DFT results

We ran DFT (r2SCAN) on Al3InSb2As2 in P1, #1 and found that its volume is 27.3 A^3/atom.

We ran DFT (r2SCAN) on a V_O^× center in CoAuO2 in R-3m, #166 (28-atom cell) and found that its mean radial shift ⟨Δr⟩ of the defect's first neighbours (negative if inward) is -0.263 Å and its maximum atomic displacement in the host lattice is 0.980 Å.

We ran PET-MAD-S 1.6 (machine-learned potential) on Sn2Au4SrBa3 in C2, #5 and found that its incompressibility is 44 GPa.

We ran optB88-vdW on Ga4Nb2Ti in I4/mmm, #139 and found that its density of states within about 0.2 eV of the Fermi energy is 0.316 states/eV per atom.

We ran SevenNet-0 (machine-learned potential) on InAl8 in I4/mmm and found that its lowest zone-centre optic mode frequency (negative when imaginary) is 55.03 cm-1.

We ran MACE-MPA-0 (machine-learned potential) on a S_As center in CoAsTe in P2_13, #198 (1 in 16) and found that its substitutional energy is -0.13 eV.

We ran HSEsol on a (10-10)-oriented AlHf2C MAX phase surface in P6_3/mmc, #194 (11.2 Å film) (remark: doubtful: it includes the strain energy of another functional's geometry) and found that its γ_surf is 2.79 J m-2.

We ran rVV10 on a neutral Pt vacancy (site 2 of 4) in Pt2S3Se in P3m1 (36-atom cell, from the pure elements) and found that its defect formation enthalpy ΔHf is 3.20 eV.

When Y3Ca3As2PS3 in Cm, #8 is calculated with PET-MAD-S 1.6 (machine-learned potential), the VRH shear modulus G is 42.96 GPa, the aggregate Young's modulus Y (VRH) is 104.5 GPa, the highest zone-center phonon frequency of the computed cell is 270.0 cm-1, the formation energy referenced to the R3m phases of CaYAsS and CaYPS is 0.070 meV atom⁻¹, the Poisson's ratio (Voigt–Reuss–Hill average) is 0.216 and the longitudinal sound speed in the polycrystalline material is 5.581 km/s.

We ran DFT (r2SCAN) on Sr2Sb2Te in I4/mmm, #139 and found that its a is 4.334 Å, its unit cell dimension c is 17.97 Å, its crystal density is 5.375 g/cm3, its mean NN distance is 3.308 Å and its smallest interatomic separation is 3.065 Å.

When a (11-20)-oriented Ca4N2BrI surface in R-3m, #166 (5.6 Å film) is calculated with DFT (PBEsol), the γ_surf is 0.83 J m-2.

We ran HISS on a (001)-oriented IrPTe surface in P2_13, #198 (6.0 Å film) and found that its conduction band minimum below the vacuum level is 4.34 eV.

When a neutral O vacancy (3-fold site) in NiVO4 in C2/c (36-atom cell) is calculated with DFT (PBEsol) (remark: doubtful), the net magnetic moment of the simulation cell (spin only) is 7.995 μB.

We ran TASK on silica in P1, #1 and found that its onset energy of strong light absorption (abs. coeff. 10/μm) is 10.70 eV, its power reflection coefficient at 589 nm is 2.247 %, its refractive index at a wavelength of 589 nm is 1.353, its imaginary part of the refractive index at 589 nm is 0.000, its refractive index at a wavelength of 193 nm is 1.407 and its imaginary part of the refractive index at 193 nm is 0.000. As measured, SiO2 (quartz) has a refractive index of 1.544 (white light).

We ran SevenNet-l3i5 (machine-learned potential) on a (100)-oriented SnInCu2 surface in Pmmn, #59 (6.1 Å film) and found that its γ_surf is 0.72 J m-2.

We ran DFT (PBEsol) on NiAs-type aluminum arsenide in P6_3/mmc, #194 and found that its density of states within about 0.4 eV of the Fermi energy is 0.224 states/eV per atom.

When a (001)-oriented ZrCu2S3 surface in C2/m, #12 (12.8 Å film) is calculated with PET-MAD-S 1.6 (machine-learned potential), the γ_surf is 0.45 J m-2.

We ran DFT (PBEsol) on a (10-10)-oriented Al3RhSc3Si2 surface in P-62m, #189 (22.8 Å film) and found that its density of states within about 0.2 eV of the Fermi energy is 0.389 states/eV per atom.

We ran DFT (r2SCAN) on PtAsN in P2_13, #198 (remark: doubtful: it includes the strain energy of another functional's geometry) and found that its formation energy referenced to the Pa-3 phases of PtN2 and PtAs2 is 121.1 meV atom⁻¹.

We ran BEEF-vdW on a (10-10)-oriented slab of ZnRhY (about 12 Å thick (on the ordered crystal's own axes), with Pd for the outermost Rh) (remark: doubtful) and found that its density of states within about 0.2 eV of the Fermi energy is 0.513 states/eV per atom.

When a (100)-oriented SnGe2 surface in I-4m2, #119 (6.3 Å film, hydrogen-capped) is calculated with DFT (r2SCAN), the ionization potential is 4.65 eV.

When the (110) surface of MgPtPdAl in F-43m (17.4 Å film) is calculated with HISS, the work function Φ is 4.50 eV.

When a Ca_Ir center in iridium oxide in P4_2/mnm, #136 (1 in 8) is calculated with vdW-DF-cx, the density of states within about 0.4 eV of the Fermi energy is 0.536 states/eV per atom.

We ran r2SCAN+D3(BJ) on Ti2NbP in Cmcm and found that its volume is 15.3 A^3/atom.

We ran DFT (LDA) on a Sn_Si^× center in ordered Si0.5Sn0.5 in Fmmm, #69 (48-atom cell) and found that its density of states within about 0.4 eV of the Fermi energy is 0.140 states/eV per atom.

When Rh4Ti4As3P in P-43m, #215 is calculated with DFT (r2SCAN), the volume is 16.5 A^3/atom.

When V substituting for Ti in Ti2Rh4Ni2B in I4/mmm (1 in 8) is calculated with DFT (PBEsol), the density of states within about 0.4 eV of the Fermi energy is 0.575 states/eV per atom.

We ran HSE06+D3(BJ) on a V_S^× center (site 7 of 10) in PtSn2Zr2S10 in P3m1, #156 (45-atom cell, from the pure elements) (remark: doubtful: it includes the strain energy of another functional's geometry) and found that its defect formation enthalpy ΔHf is 2.09 eV.

We ran DFT (PBEsol) on Cu substituting for Ag in Zr3Ag in Pm-3n (1 in 8) and found that its substitutional energy is 0.23 eV.

We ran hybrid DFT (HSE06) on a (100)-oriented Al7Cu2Ca3 surface in C2/m, #12 (4.5 Å film) and found that its density of states within about 0.2 eV of the Fermi energy is 0.468 states/eV per atom.

When Rh3ZrY2 in P-3m1, #164 is calculated with hybrid DFT (HSE06), the theoretical VBM–CBM gap is 0.00 eV.

When the (010) surface of Cs2AuCdO in P21/m (9.7 Å film) is calculated with HSEsol (remark: doubtful: this k-mesh is coarse for a metal), the conduction band minimum below the vacuum level is 1.85 eV.